## substitutional nitrogen (N_O) with additional hydrogen near the a-Al$_2$O$_3$/a-In$_3$GaZn$_2$O$_8$ heterointerface, at a depth of 6.9 Å in amorphous In$_3$GaZn$_2$O$_8$ from interface 1
HISS results
remark: one site in one model; a metastable level in HSE06; the glass itself may hold the carrier; includes a wider rearrangement of the stack; its depth differs with its charge; the same calculation in HSE06 missed its lab check
Fermi level above the amorphous In$_3$GaZn$_2$O$_8$ VBM at which charge states +3 and +2 have equal formation energy: 2.38 eV

## a-In–Ga–Zn–O with cation ratio In:Ga:Zn = 3:1:2, Ga atom (bonded to 4 O; 3.41 Å from the defect) at an O vacancy holding two H (charge +2; as one H on metal and a hydroxyl; the missing O was bonded to 1 In and 2 Zn; nearest metals Zn at 1.9 Å, Zn at 2.0 Å, In at 2.1 Å, In at 3.3 Å and Ga at 3.4 Å)
DFT-r2SCAN results
remark: such values missed their lab check; a learned potential made the glass
NQCC C_Q for Ga-71: 21.3 MHz
asymmetry η$_Q$ of the quadrupole coupling tensor: 0.20

## bare Al(111), N atom (in NH2; bonded to 2 H, and to 2 Al of the surface; one of 2 alike) of the adsorbed product of the step N2H4 → NH2* + NH2* (N2H4 dissociates at its N-N bond), coverage 0.91 per nm²
PBEsol ΔSCF on r²SCAN+rVV10 geometries results
remark: its lab check passed, but had no case like this; the product may have lower forms
E$_B$(N 1s) (E$_F$ = 0, calibrated to one experimental line): 398.90 eV

## Pd at the coincidence interface of Mo(110) with N-terminated TiN(111), one solute atom per 0.98 nm², matched at 14:13 surface cells, rotated by 0.8°, TiN strained by 0.2% and -2.7%
DFT-r2SCAN results
remark: this method missed its lab check; an idealized interface, with no sites tried inside the TiN; the fracture surfaces are metastable
Δ(2γ_int) per solute atom in the Rice-Wang model, solute on the TiN fracture surface (negative = embrittling): 0.80 eV
change in work of separation per unit area, solute on the TiN fracture surface: 0.13 J/m²

## H atom transfer from adsorbed SiH$_2$I$_2$ to the Si-terminated Mo$_5$Si$_3$(110) surface, leaving SiHI$_2$*
RPBE//rev-vdW-DF2 results
remark: not checked against measurements
ΔE of reaction with adsorbates at infinite separation: -0.80 eV

## Aurivillius-phase SrBi$_2$Ta$_2$O$_9$ (Cmc2$_1$), Ir$_\text{Sr}$ center
DFT-r2SCAN results
r$_{min}$(Ir–O), charge state q = +3: 1.93 Å
off-center displacement of Ir (charge state +3): 1.02 Å
r$_{min}$(Ir–O), charge state q = +2: 1.97 Å
off-center displacement of Ir (charge state +2): 0.81 Å
r$_{min}$(Ir–O), charge state q = +1: 1.96 Å
off-center displacement of Ir (charge state +1): 1.08 Å

## a-In–Ga–Zn–O with cation ratio In:Ga:Zn = 1:4:1, Ga atom (bonded to 4 O; 3.79 Å from the defect) at an O vacancy (charge +2; the missing O was bonded to 3 Ga; nearest metals Ga at 2.4 Å, Ga at 2.8 Å, Ga at 2.9 Å, Ga at 3.2 Å and Ga at 3.3 Å)
HSE06 on r²SCAN geometries results
remark: such values missed their lab check; a learned potential made the glass; includes a lasting rearrangement of the glass
NQCC C_Q for Ga-71: 14.7 MHz

## 2H-AlN, Al$_\text{N}$ center, net magnetization 2 μB (q = +2), 3 μB (q = +1)
DFT-r2SCAN results
remark: this method missed its lab check
transition level ε(2+/+) measured from the VBM: 2.19 eV
transition level ε(2+/+) measured down from the CBM: 2.72 eV

## hydroxylated (101) face of α-cristobalite SiO$_2$ with 4.9 OH nm⁻² present as single silanols, band of the Si-O stretch of OH bonded to Si (mixed with the bend of OH bonded to Si; motion of the slab's own bonds; 7 modes per cell) at the reacting site before the step O-H* + Si(nPr)(OMe)3 → O-Si(OMe)3* + C3H8, cell area 1.6 nm²
DFT-PBEsol results
remark: such values missed their lab check in r2SCAN+rVV10
intensity-weighted band center in the harmonic approximation: 907 1/cm

## Ca,W-codoped polar orthorhombic Hf$_{0.5}$Zr$_{0.5}$O$_2$ (Pca2₁) with 3.12% Ca and 3.12% W on the cation sites, zero stress, one Hf$_{15}$Zr$_{15}$CaWO$_{64}$ SQS supercell, coherent switching path through the t-phase
DFT (LDA) results
remark: not checked against measurements
activation barrier for ferroelectric switching: 46.9 meV per formula unit
energy difference between the reversed and initial states at fixed dopant positions: -2.0 meV per formula unit
spontaneous polarization P$_s$ (half the switched charge along c): 56.2 μC/cm2

## C-type Y$_2$O$_3$, (O$_\text{i}$–O$_\text{i}$) defect complex, charge -1, spin 1/2, about C1 symmetry, nucleus: O with 4 Y at 2.22 to 2.29 Å, 2.78 Å from the atom with the most spin
r²SCAN on HSE06 geometries results
remark: this charge is never the stable one
nuclear quadrupole coupling constant of ¹⁷O: -0.80 MHz
spin density integrated over the atom's Voronoi cell: 0.035 electrons

## RuO$_2$(110)-supported Sb_3 cluster (bare support), minimum-energy configuration found, non-reacted with the surface
DFT-PBEsol results
remark: the same calculation in r2SCAN+rVV10 missed its lab check; the slab's magnetism may be an artefact
−E$_{form}$ per atom of the adsorbed cluster, relative to isolated adatoms (positive = stable): 0.41 eV
detachment energy of one atom to an isolated adatom: 0.51 eV
average binding energy per atom of the supported cluster, free-atom reference (positive = bound): 3.53 eV

## hafnon (HfSiO$_4$), (P$_\text{Si}$–V$_\text{Hf}$) defect complex, orthorhombic C_2v center, charge q = -3
RPBE at r²SCAN's lattice results
interatomic distance d_P–O from the defect P, averaged over 2 adjacent O atoms: 1.506 Å

## Si(100)-(2×1), with one OH and one H on each dimer, and every OH on the same side of the row, N atom (in a molecule with no bond to the surface; bonded to N and C; accepting an H bond from O) of intact adsorbed benzotriazole, coverage 0.85 per nm²
HSE06 ΔSCF on r²SCAN+rVV10 geometries results
remark: not checked against measurements; the surface is metastable, as it has a lower form; less sure, as electrons probably drifted into a level that the hole pulls down
core-level N 1s binding-energy shift (relative to N bonded to N and C in gaseous benzotriazole): -0.29 eV

## molybdenum diffusion along the Σ5 (210)[001] symmetric tilt grain boundary in fcc rhodium
DFT-r2SCAN results
remark: this method missed its lab check
ΔE$_{seg}$ (reference: most stable solute site in bulk Rh, negative = segregation favored): -0.06 eV

## non-polar orthorhombic HfO$_2$ (space group Pbcn) co-doped with 3.12 cat.% Al and 3.12 cat.% P, 0 GPa, Hf$_{30}$AlPO$_{64}$ quasirandom supercell, single configuration
DFT-r2SCAN results
remark: not checked against measurements
shortest pseudocubic lattice parameter: 4.872 Å
intermediate pseudocubic lattice constant: 5.169 Å
longest pseudocubic lattice parameter: 5.681 Å

## the reaction Al(N(CH3)2)2(Cp)* → Al(N(CH3)2)(Cp)* + N(CH3)2* on Al-terminated Ni2Al3(10-11)
rev-vdW-DF2 results
Al-N bond length in the transition state (breaking bond): 2.91 Å
imaginary frequency of the transition state (magnitude, rigid slab): 174 1/cm
q$_{ads}$(TS), net Bader charge: -2.52 e
ZPE correction to the forward barrier: -0.07 eV

## amorphous InZnO_x (In/Zn = 5/1), In atom (bonded to 5 O; 3.91 Å from the defect) at interstitial H (charge -1; as a hydroxyl; nearest metals Zn at 2.2 Å, In at 2.3 Å, In at 2.6 Å, In at 2.8 Å and In at 3.4 Å)
DFT-r2SCAN results
remark: such values missed their lab check, which had only other elements; a learned potential made the glass; it may ionize in a larger cell; metals trap two of the electrons, and in HSE06 such forms are almost never as stable as charge +1
¹¹⁵In quadrupolar coupling constant C_Q: -136 MHz
asymmetry η$_Q$ of the quadrupole coupling tensor: 0.47

## TaCl$_5$ on GaN(0001), top Ga atoms three-quarters NH$_2$-terminated and one-quarter NH$_3$-terminated, adsorbed without dissociation, 0.95/nm²
r²SCAN+rVV10 results
remark: the slab has an unscreened polarization field
Bader charge on the adsorbate (net, positive for electron loss): -0.13 e
vacuum level shift upon adsorption: 1.11 eV

## hexagonal La$_2$O$_3$(0001), initially bare, with 3.3 O per nm² each replaced by 2 Br, reaction O(surface) + Br2(g) → 2 Br(surface) + 1/2 O2(g), 1.20 nm² surface cell
r²SCAN+rVV10 results
remark: not checked against measurements; a rebuilt layer, which a real surface needn't reach
average reaction energy from zero to this coverage: -1.62 eV

## hydroxylated monoclinic HfO$_2$($\bar{1}$11) surface with terminal and bridging OH densities of 2.3 and 2.3 nm⁻², respectively, reaction O-Ti(OiPr)3* + H2O → O-Ti(OH)(OiPr)2* + iPrOH (co-reactant's ligand exchange; following O-H* + Ti(OiPr)4 → O-Ti(OiPr)3* + iPrOH; the grafted Ti is bonded to two O of the surface), 1.31 nm² surface cell
transition-state theory on ωB97M-V//r²SCAN+rVV10 results
remark: r2SCAN+rVV10 missed its lab check on barriers; the barrier may be largely the molecule's release from another site
log rate (base 10, s⁻¹ per free site) with the gas at 1 Torr as the initial state, at 300 °C: -1.7
log rate (base 10, s⁻¹ per free site) with the gas at 1 Torr as the initial state, at 400 °C: -1.2
log₁₀ of the first-order rate constant for reaction from the adsorbed state, in s⁻¹, at 100 °C: -8.7
log₁₀ of the first-order rate constant for reaction from the adsorbed state, in s⁻¹, at 200 °C: -4.2
log₁₀ of the first-order rate constant for reaction from the adsorbed state, in s⁻¹, at 300 °C: -1.2
log₁₀ of the first-order rate constant for reaction from the adsorbed state, in s⁻¹, at 400 °C: 0.9

## Ca,Ta-codoped polar orthorhombic ZrO$_2$ (Pca2₁) with 6.25% Ca and 12.5% Ta on the cation sites, 0 GPa, Zr$_{26}$Ta$_4$Ca$_2$O$_{64}$ quasirandom supercell, single configuration
r²SCAN+rVV10 results
remark: not checked against measurements
lattice constant a: 5.265 Å
lattice parameter b: 5.051 Å
cell length c: 5.094 Å

## the transition state of the gas-phase protolysis HfCl4 + (CH3)3CNH2 → Hf((CH3)3CNH)Cl3 + HCl, singlet path
ωB97X-D3(BJ) results
magnitude of the imaginary vibrational frequency: 33 1/cm
Hirshfeld partial charge summed over the first reactant's atoms: -0.07 e

## amorphous In-Ga oxide (In:Ga = 1:5), O atom (bonded to 1 In and 2 Ga; 2.60 Å from the defect) at interstitial H (charge -1; as H on metal; nearest metals In at 1.8 Å, In at 2.0 Å, Ga at 2.8 Å, Ga at 2.8 Å and In at 3.2 Å)
DFT-r2SCAN results
remark: not checked against measurements; a learned potential made the glass; usually not the lowest form at this charge; includes a lasting rearrangement of the glass; without the cell's charged background, about 0.2 eV higher per unit of positive charge; with the core hole its sign may differ
initial-state oxygen 1s core-electron binding energy minus its mean value in the film without defects: 0.11 eV
O 1s binding energy shift without final-state effects, relative to the same atom in the absence of the defect: 0.11 eV

## gas-phase dissociative electron attachment e⁻ + Se(NEtMe)2 → Se(NEtMe) + NEtMe⁻
CCSD(T)//ωB97X-D3(BJ) results
remark: not checked against measurements
0 K thermochemical threshold energy: 1.24 eV

## α-Al$_2$O$_3$(0001) (hydroxylated, bridging OH: 15.3 nm⁻²), band of the antisymmetric Ru-C stretch of CH bonded to two C and Ru (2 modes per cell) at the reacting site after the step O-H* + RuCp2 → O-Ru(C5H5)* + CpH, cell area 1.4 nm²
DFT-PBEsol results
remark: such values missed their lab check in r2SCAN+rVV10; the product may have lower forms; less sure, as it couples to atoms that were held
intensity-weighted band center in the harmonic approximation: 457 1/cm

## gas-phase dissociative ionization e⁻ + SbCl2(OtBu) → SbCl(OtBu) + Cl⁺ + 2 e⁻
ωB97M-V//ωB97X-D3(BJ) results
remark: not checked against measurements
0 K thermochemical threshold energy: 16.48 eV

## amorphous InGaO_x (In/Ga = 1/2), O atom (neighbours Ga at 1.87 Å (which has 4 O), Ga at 1.88 Å (4 O), Ga at 1.91 Å (4 O)), pristine structure from quench run 5, 1 eV line broadening, absolute energy scale set by the measured peak of ZnO
LAK with a full core hole on r²SCAN geometries results
remark: such values missed their lab check; a learned potential made the glass
oxygen K-edge XAS onset (0.25 Mb cross-section threshold): 533.12 eV
O K-edge XAS centroid (528–548 eV): 538.61 eV
O K-edge XAS peak position (1st of 2 peaks): 534.6 eV
O K-edge absorption peak energy (2nd of 2 peaks): 537.6 eV

## CaF2 (Fm-3m), O on F's site next to O on F's site, charge +1, D2h symmetry, local vibrational mode: the 2nd highest of 2
HSE06 at r²SCAN's lattice results
remark: may lie within the host's longitudinal optical band
harmonic vibrational wavenumber: 456 1/cm

## O vacancy close to the o-Hf$_{0.5}$Zr$_{0.5}$O$_2$(100)/a-Al$_2$O$_3$ heterointerface, 2.1 Å into the orthorhombic Hf0.5Zr0.5O2 from interface 2, at a site bonded to 1 Hf + 2 Zr, Fermi level at the VBM of orthorhombic Hf0.5Zr0.5O2, against O2 molecules
HISS results
remark: one site in one model; not checked against measurements
E$_{form}$(q = +2): -2.23 eV
E$_{form}$(q = +1): 1.98 eV
E$_{form}$(q = 0): 6.56 eV
E$_{form}$(q = -1): 12.48 eV
E$_{form}$(q = -2): 18.28 eV

## Lu-doped InGaZnO$_4$ (R3m, 11.1% of Zn sites substituted, 1.4×10²¹ cm⁻³), ordered uncharged dopants in a crystal with separate gallium and zinc layers, r2SCAN-optimized lattice of the undoped material, spin-orbit effects ignored
DFT-r2SCAN results
remark: not checked against measurements
rms electron–impurity matrix element times supercell volume at momentum transfer 0.73 Å⁻¹, 1.51 eV from the band edge: 5 eV Å³

## C substituting for Si at the coincidence interface of C54 TiSi$_2$(001) with Ru(0001), substituting on the most open Si site, one solute atom per 0.79 nm², matched at 1:3 surface cells, rotated by 29.9°, Ru strained by 2% and 1.4%, with a the shortest axis and c the longest
DFT-r2SCAN results
remark: not checked against measurements; an idealized interface, with no sites tried inside the Ru
segregation energy from its most stable form, off the lattice sites beside an empty Si site, in bulk TiSi2 (negative if bound): -0.38 eV